Simulation summary

AgPd₂Ge (Fm3̄m), on the lattice of LiPd2Ge | PBEsol | N(E) within ~0.2 eV of EF: 0.385 states/eV per atom | mean magnitude of the group velocity on the Fermi surface: 8.669 10⁵ m/s
AlBNAs (Pmm2), at 8 GPa | PBEsol | N(E) within ~0.2 eV of EF: 0.188 states/eV per atom | mean magnitude of the group velocity on the Fermi surface: 8.565 10⁵ m/s
Nb₅CN₄ (R3̄m), at 20 GPa | LDA | N(E) within ~0.2 eV of EF: 0.406 states/eV per atom
Pt₃RuGe₂Si₂ (Pm) | PBEsol | N(E) within ~0.2 eV of EF: 0.221 states/eV per atom
PdFe (Pm3̄m) | WC (remark: not the ground state) | N(E) within ~0.2 eV of EF: 1.450 states/eV per atom | mean magnitude of the group velocity on the Fermi surface: 2.829 10⁵ m/s | spin polarization P close to the Fermi level: -82.83 % | largest single-site spin moment (m_max): 2.988 μB; vs experiment: PdFe (CuAuI type, P4/mmm): ordered moment = 2.85 μB (for Fe)
MoNiCuAl (Pmmm), +0.5% biaxial strain in the (001) plane | PBEsol | N(E) within ~0.2 eV of EF: 1.045 states/eV per atom | mean magnitude of the group velocity on the Fermi surface: 2.527 10⁵ m/s | strain energy: 0.496 meV per atom | mean biaxial stress (tension positive): 1.104 GPa
BaTaTe3 (P63/mmc), at 3 GPa | PBEsol | N(E) within ~0.2 eV of EF: 0.428 states/eV per atom
MoReSe₄, nanosheet | PW91 | N(E) within ~0.2 eV of EF: 0.475 states/eV per atom
Mo₃ReS₈, nanosheet, +2% biaxial strain in its plane | r2SCAN | N(E) within ~0.2 eV of EF: 0.196 states/eV per atom | strain energy: 11.29 meV per atom | mean in-plane 2D stress (positive = tensile): 3.212 N/m
As₄S₃Te₃ (Immm), at 2 GPa | r2SCAN+rVV10 | N(E) within ~0.2 eV of EF: 0.454 states/eV per atom
Ni₃Au₃InSn (Pmm2) | SCAN | N(E) within ~0.2 eV of EF: 0.570 states/eV per atom | spin polarization P close to the Fermi level: -30.86 % | largest single-site spin moment (m_max): 0.976 μB
SnGe (P3̄m1) | PBE | N(E) within ~0.2 eV of EF: 0.228 states/eV per atom | mean magnitude of the group velocity on the Fermi surface: 4.360 10⁵ m/s